With r2SCAN, we obtain for a Ga atom (bonded to 4 O; 2.84 Å from the defect) at interstitial H (charge +1; as a hydroxyl; nearest metals Ga at 2.5 Å, In at 2.6 Å, In at 2.8 Å, Zn at 2.8 Å and Ga at 2.8 Å) in amorphous InGaZnO4 (remark: such values missed their lab check; a learned potential made the glass; the sign means little, as η is near 1) a ⁷¹Ga quadrupolar coupling constant C_Q of 18.8 MHz and a quadrupole asymmetry parameter η of 0.97.

Calculations on AlMe3 adsorbed on amorphous SiO2 with 2.1 OSiMe3 and 2.1 OH per nm² (coverage 0.69 × 10¹⁴ cm⁻², molecular state) with CCSD(T)-corrected RPA+rSE//r²SCAN+rVV10 (remark: not checked against measurements; distant slab atoms move, so it may depend on the cell's size; one small patch, and a learned potential made the glass; counts from the monomer, though the vapour can be largely dimers; the surface is metastable, as it has a lower form) yield an adsorption energy E_ads (negative = exothermic) of -1.08 eV.